bixbyite In2O3 in Ia-3, Pt on In's site, S6-symmetric In site, charge +2, 1 unpaired electron, no free-carrier scattering, 1e20 defects/cm³ by HSE06 (partly with r2SCAN force constants) + T-matrix and Boltzmann transport (remark: the same calculation in r2SCAN missed its lab check on dopants that give free carriers; the defect's scattering is probably a little low; leaves out scattering by the defect's spin or reorientation) => κph at T = 200 K 18.6 W/m-K, κph at T = 400 K 8.60 W/m-K, κph at T = 600 K 5.90 W/m-K